Ta2Ti2VN5 (space group P-6m2) / DFT-PBEsol / energy of formation: -1.41 eV/atom